First-principles data

With HSE06, we obtain for trigonal Cd1 Cl6 Mn2 (P-31m) a calculated direct band gap of 4.79 eV and a calculated band gap in the presence of spin-orbit coupling of 4.62 eV. With r2SCAN, we obtain for the tetragonal La1 Mo1 O4(001) surface (I41/a) a VBM depth below vacuum of 3.60 eV.